First-principles data

* Sr2Au6Zn3 (R-3c): DFT (r2SCAN) bulk modulus B_0 87 GPa
* LiTa2Se4 (P-3m1): r2SCAN+rVV10 bulk modulus B_0 58 GPa
* Zn2TeSe (R3m): DFT (r2SCAN) bulk modulus B_0 56 GPa
* Zr4SiC3 (P63/mmc): DFT (r2SCAN) bulk modulus B_0 186 GPa
* Ge2SiSe6 (C2/c): r2SCAN+rVV10 bulk modulus B_0 23 GPa
* BaAuSi (P-6m2): DFT (r2SCAN) bulk modulus B_0 61 GPa
* ScAgSn2 (P4/mmm): DFT (r2SCAN) bulk modulus B_0 76 GPa
* Sc4Co4Ge7 (I4/mmm): DFT (r2SCAN) bulk modulus B_0 124 GPa